- BaAlGe (space group P-6m2): r²SCAN elastic shear modulus 37.8 GPa, E 89.9 GPa, Poisson's ratio (μ) 0.19, crystal density 4.61 g/cm³, bulk modulus −V(∂P/∂V) 47.4 GPa, universal elastic anisotropy (AU) 0.11
- GdScGe2O7 (space group C2): r²SCAN effective density of states for holes at T = 300 K 1.6e+20 cm^-3, spacing between the uppermost valence band and the next one of like spin 0.08 eV, absolute energy difference between the majority- and minority-spin VBMs 0.06 eV
- Rb3CdCr2Cl9 (space group P-3m1): r2SCAN+U+rVV10 heat of formation -1.74 eV per atom
- ordered Mg2PtGa0.5Al0.5 (space group P-6m2): r²SCAN plasma frequency 5.17 eV, RMS Fermi velocity 8.09 ×10⁵ m/s, ρ·λ 16.5 ×10⁻¹⁶ Ω m², smallest principal plasma frequency 2.82 eV, ħω_p (max) 6.01 eV, ρλ product along the best axis 13.0 ×10⁻¹⁶ Ω m²